SCAN run on Cu2CoSn [F-43m], on the lattice of Au2CoSn finished: magnetic moment per atom = 0.49 μ_B/atom
MACE-MPA-0 (machine-learned potential) run on PdCoSn6 [R-3] (remark: without LO-TO splitting) finished: highest phonon wavenumber at q = 0 (without LO–TO splitting) = 233 1/cm